DFT results

Task: estimate the MACE-MPA-0 (machine-learned potential) result for a neutral Ca vacancy in SrCaAuAl (space group Amm2) (24-atom cell, from the pure elements).
Answer: formation enthalpy 1.74 eV

Q: What does r²SCAN give for a (11-20)-oriented Ag3Al3Co surface (space group R3m, rhombohedral) (7.1 Å thick layer)?
A: The surface energy per unit area is 1.07 J/m^2.

Task: estimate the HSE result for Sn_Pb in I4Na2Pb (space group Cmmm, orthorhombic) (25% Sn substitution).
Answer: theoretical maximum gap around the Fermi energy 3.161 eV and theoretical HOMO-LUMO gap 3.161 eV

Task: estimate the r²SCAN result for Sc_Hf (6-fold site) in Ga2Hf5Ir (space group Fmmm, orthorhombic) (sublattice concentration 1/20).
Answer: cell length a 9.762 Å, b 9.732 Å, c lattice constant 13.00 Å, average distance from the dopant site to its 6 nearest neighbors 2.879 Å and change in average atomic volume 0.382 %

Q: What does HSE give for a (100)-oriented K2MgSnTe4 surface (space group I-42m, tetragonal) (12.8 Å thick layer)?
A: The IP is 6.00 eV.

Q: What does GGA-PBEsol give for neutral Va_Mo (site 2 of 2) in Mo2S8TaV (space group Pmm2, orthorhombic) (24-atom supercell, elemental reference states) (remark: doubtful: it includes the strain energy of another functional's geometry)?
A: The formation enthalpy is 5.22 eV.

Q: What does HSE12s give for a (110)-oriented Cs2NiPt2Se4 surface (space group Fmmm, orthorhombic) (11.3 Å thick layer)?
A: The theoretical energy gap is 0.00 eV.

Task: estimate the HSE result for neutral O_i in Ac2BrH2P (space group P-3m1, trigonal) (24-atom supercell, elemental reference states) (remark: doubtful: it includes the strain energy of another functional's geometry).
Answer: formation enthalpy -3.60 eV

Task: estimate the MS-B86bl result for vanadium on the manganese site in Mn2Pt9Sn (space group P4/mmm, tetragonal) (sublattice concentration 1/4) (remark: doubtful: it includes the strain energy of another functional's geometry).
Answer: ΔE_sub -0.64 eV

Q: What does r²SCAN give for a (110)-oriented FeInZr2 surface (space group P4/mmm, tetragonal) (8.9 Å thick layer)?
A: The DOS within ~0.2 eV of EF is 0.586 states/eV per atom, the spin polarization around the Fermi energy is -0.37 % and the largest on-site spin moment is 2.220 μB.

Q: What does GGA-PBEsol give for Ca2Y2Au3 (space group R-3m)?
A: The atomic volume is 25.4 Å³ per atom.

Q: What does PET-OMAD-S (machine-learned potential) give for Cd3S2Te4Zn3 (space group Pm, monoclinic)?
A: The ΘD (elastic) is 201.6 K.